{"formula": "Al7P2As3Sb2", "sg": "R3m", "xc": "PET-OMat-S (machine-learned potential)", "bulk modulus [GPa]": 63}